Simulation summary

[PET-OMAD-S (machine-learned potential)] Lu₂RuP [Amm2] (remark: doubtful: it relaxed to a cell whose proportions differ from the given one's by over 8%; without LO-TO splitting): ω_max(Γ) = 298 cm^-1
[HSE12s] Ta₂Pd [P4/nmm], pressurized to 2 GPa (remark: without LO-TO splitting): ω_max(Γ) = 199 cm^-1
[PET-OMAD-S (machine-learned potential)] Pb2Ge2S3Se [R-3m] (remark: without LO-TO splitting): ω_max(Γ) = 231 cm^-1
[DFT (PBEsol)] ordered Hg₀.₇₅Zn₀.₂₅S₀.₅Te₀.₅ [Pmm2], ε_biax = -2.4% in the (001) plane (remark: without LO-TO splitting): ω_max(Γ) = 264 cm^-1
[DFT (r2SCAN)] Ca₁₀CuAg [I4/mmm], ε_biax = -1.2% in the (110) plane (remark: without LO-TO splitting): ω_max(Γ) = 186 cm^-1
[PBE0] LiSb3O4Cl2 [Amm2], +2% biaxial strain in the (100) plane (remark: without LO-TO splitting): ω_max(Γ) = 587 cm^-1
[DFT (r2SCAN)] RbScO₂ [P6₃/mmc], +2% axial strain along [11̄00] at fixed cross-section (remark: without LO-TO splitting): ω_max(Γ) = 589 cm^-1
[DFT (PBEsol)] BaMg₂Cu₂ [I4/mmm], +1.5% axial strain along [001] at fixed cross-section (remark: without LO-TO splitting): ω_max(Γ) = 247 cm^-1
[HISS] NbZr₂Zn₃ [P4/mmm] (remark: without LO-TO splitting): ω_max(Γ) = 213 cm^-1
[hybrid DFT (HSE06)] FeRu₃Ga₁₂ [Amm2], ε_biax = +2.4% in the (001) plane (remark: without LO-TO splitting): ω_max(Γ) = 337 cm^-1
[DFT (r2SCAN)] GeSi₁₀C [P3m1] (remark: without LO-TO splitting): ω_max(Γ) = 736 cm^-1
[MACE-MPA-0 (machine-learned potential)] Sc₂Rh₄ZnGa [P4/mmm] (remark: without LO-TO splitting): ω_max(Γ) = 266 cm^-1
[DFT (PBEsol)] HfCu₂ [P6/mmm], biaxially strained by +2.25% in the (0001) plane, cell otherwise fixed (remark: without LO-TO splitting): ω_max(Γ) = 217 cm^-1
[vdW-DF2] BaV₂PdO₈ [P3̄] (remark: without LO-TO splitting): ω_max(Γ) = 873 cm^-1
[SevenNet-l3i5 (machine-learned potential)] AgBiF₄ [P4/mmm] (remark: without LO-TO splitting): ω_max(Γ) = 335 cm^-1
[MACE-MPA-0 (machine-learned potential)] GeSiC [P3m1], -3% axial strain along [0001] at fixed cross-section (remark: without LO-TO splitting): ω_max(Γ) = 687 cm^-1
[hybrid DFT (HSE06)] ordered ZnS₀.₂Te₀.₈ [R3m] (remark: without LO-TO splitting): ω_max(Γ) = 305 cm^-1
[DFT (r2SCAN)] ScZn5 [F-43m] (remark: without LO-TO splitting): ω_max(Γ) = 289 cm^-1
[DFT (PBEsol)] SrLaAg2Bi2 [P-3m1] (remark: without LO-TO splitting): ω_max(Γ) = 142 cm^-1
[hybrid DFT (HSE06)] Mn₂B [I4/mcm], ε_biax = -1% in the (100) plane (remark: without LO-TO splitting): ω_max(Γ) = 651 cm^-1
[DFT (PBEsol)] Sc₂CoIn [P4/mmm], ε_biax = -1.5% in the (100) plane (remark: without LO-TO splitting): ω_max(Γ) = 265 cm^-1
[N12] Cu₂TlGaSe₄ [I4̄2m] (remark: without LO-TO splitting): ω_max(Γ) = 248 cm^-1
[DFT-LDA] ZrSn₂Te₆ [P3̄1m] (remark: without LO-TO splitting): ω_max(Γ) = 188 cm^-1
[DFT (PBEsol)] BaMg2SeS2 [Immm], -1.5% uniaxial strain along [001] (remark: without LO-TO splitting): ω_max(Γ) = 309 cm^-1